{"compound": "A-type lanthanum(III) oxide", "system": "+1.6% biaxial strain in the (0001) plane, other dimensions held", "method": "r2SCAN", "avg. NN distance rNN [Å]": 2.468, "shortest La–neighbor distance in the first coordination shell [Å]": 2.395, "longest La–X distance (X = first-shell neighbor) [Å]": 2.759}